crystal & symmetry & case & theory & remark & result \\
\hline
trigonal HgSeTeZn & P3m1, No. 156 & (11$\bar{2}$0) face, slab thickness = 6.4 Å & HSE06 & - & theoretical band gap 2.2 eV \\
orthorhombic AlGa$_2$N$_3$ & Immm, No. 71 & substitutional Ti impurity at the Ga site (Ti$_{Ga}$), on 1 of 10 sublattice sites & PBE & doubtful: it includes the strain energy of another functional's geometry & substitution energy -2.1 eV \\